Simulation summary

With PBEsol, we obtain for monoclinic Lu6N3S2O [C2/m] a bulk modulus K of 149 GPa.